At the rev-vdW-DF2 level, V2Se5 in P21/m shows a calculated band gap of 0.00 eV.
At the rVV10 level, PdCu4Ag in F-43m shows a calculated band gap of 0.00 eV.
According to DD-r2SCANH, Sr2SeTe in P4/nmm has a calculated band gap of 3.16 eV.
According to HSE06, Rb2Cu2STe in Amm2 has a calculated band gap of 2.53 eV.
At the PBEsol+D3(BJ) level, B6As5Sb in Pm shows a calculated band gap of 0.81 eV.
At the r2SCAN level, In4P in P-3m1 shows a calculated band gap of 0.00 eV.
At the r2SCAN level, CsVBr6 in F-43m shows a calculated band gap of 0.56 eV.
At the HSEsol+SOC level, NbW4PtAl2 in Pm shows a calculated band gap of 0.00 eV.
According to GW (G0W0 from PBE), Al5InP2As4 in P3m1 (+2% uniaxial strain along [1-100], other dimensions held) has a calculated band gap of 1.37 eV.
According to LDA, an atomically thin sheet of In3GaTe4 (uniaxially strained by -0.75% along a shortest lattice vector) has a calculated band gap of 1.26 eV.
According to MS-PBEl, Nb8CuNi3 in C2/m has a calculated band gap of 0.00 eV.
At the HSE06+D3(BJ) level, C6H8N2 in P21/c shows a calculated band gap of 4.04 eV.
At the SCAN level, Ru3Pd3Al5Sn in Cmm2 (+1% biaxial strain in the (001) plane) shows a calculated band gap of 0.00 eV.
According to MS1, Pd2NiSn4 in R-3m has a calculated band gap of 0.00 eV.
At the r2SCAN level, ZrFeRu4 in F-43m (in the ZrFeCo4 lattice) shows a calculated band gap of 0.00 eV.
According to HSE06+D3(BJ), SiSeS in P-4m2 (in the GeSeS lattice) has a calculated band gap of 1.42 eV.